Calculated properties

With r²SCAN+rVV10, we obtain for thallium titanium chloride (Tl$_{2}$TiCl$_{6}$) in Fm$\bar{3}$m a formation enthalpy of -1.68 eV per atom. Experimentally, it has a formation enthalpy of -1330 kJ/mol.
Calculations on manganese oxide (MnO$_{2}$) in Fd$\bar{3}$m with BEEF-vdW yield a formation enthalpy of -1.66 eV per atom. Measurements on MnO2 (β, P42/mnm) find a formation enthalpy of -520 kJ/mol, or -1.796 eV/atom (298.15 K).
With PBE, we obtain for intermetallic CrPtAu in P4mm a formation enthalpy of -0.16 eV per atom.
With PBE, we obtain for copper palladium oxide (CuPdO$_{2}$) in Pmmm a formation enthalpy of -0.51 eV per atom.